{"compound": "Si(100) 2×1 with both atoms of every dimer bearing one F", "system": "etch step (*Si)2(*SiF)GeF + HF(g) → (*Si)2GeF2 + *SiHF (HF breaking the Ge-Si dimer bond; Ge in place of the reacting Si atom), 1.18 nm² surface cell", "method": "transition-state theory on ωB97M-V//r2SCAN+rVV10", "remark": "r2SCAN+rVV10 missed its lab check on barriers", "lg(r/s⁻¹) per free surface site at 25 °C, starting from the gas at a pressure of 1 Torr": -19.1, "lg(r/s⁻¹) per free surface site at 250 °C, starting from the gas at a pressure of 1 Torr": -9.6, "lg(r/s⁻¹) per free surface site at 600 °C, starting from the gas at a pressure of 1 Torr": -4.4, "log10 k_ads→TS (s⁻¹) at 25 °C, adsorbed state as reactant": -15.9, "log10 k_ads→TS (s⁻¹) at 250 °C, adsorbed state as reactant": -3.5, "log10 k_ads→TS (s⁻¹) at 600 °C, adsorbed state as reactant": 3.1}